Na2TaNbO6 (Amm2), +2.4% uniaxial strain along [010]
functional: PBE
largest Ta–ligand distance in the first coordination shell: 2.108 Å
average strain perpendicular to the loading direction: -0.628 %

Hf2N2IBr, isolated sheet
functional: PBEsol
remark: doubtful
electron affinity: 4.28 eV

AlAs, +1.5% biaxial strain in the (001) plane
functional: HSE06@PBE
computed smallest valence-to-conduction band gap at the same k-point: 2.542 eV
lab value: unstrained AlAs (F-43m): smallest direct gap = 3.13 eV

CrMoN2 (P4/mmm)
functional: PET-OMat-S (machine-learned potential)
elastic stiffness constant C11: 329.4 GPa
elastic stiffness constant C12: 255.8 GPa
elastic stiffness constant C13: 134.9 GPa
elastic stiffness constant C33: 495.0 GPa
elastic stiffness constant C44: -4.19 GPa

Pd4Ni4Ge3Si5 (Pm)
functional: RPBE
density of states within about 0.4 eV of the Fermi energy: 0.283 states/eV per atom

B2 TiZn (Pm-3m)
functional: PBE
K_0: 113 GPa

GaAl2BN4 (P-6m2)
functional: PBE+D3(BJ)
remark: without LO-TO splitting
top zone-centre optical mode: 966 cm^-1

L12 TaIr3 (Pm-3m)
functional: r2SCAN
density of states within about 0.2 eV of the Fermi energy: 0.309 states/eV per atom
Fermi velocity averaged over the Fermi surface: 6.641 10⁵ m/s
Hill-averaged shear modulus G_H: 226.1 GPa
Hill-averaged Young's modulus: 558.4 GPa
elastic stiffness constant C11: 581.0 GPa
elastic stiffness constant C12: 236.7 GPa